LiScO₂ (I4₁/amd) was studied in r²SCAN, where its elastic stiffness C11 equals 311 GPa, its elastic stiffness C12 equals 124 GPa, its elastic stiffness C13 equals 84.7 GPa, its elastic stiffness C33 equals 123 GPa, its elastic stiffness C44 equals 99.3 GPa and its elastic stiffness C66 equals 120 GPa.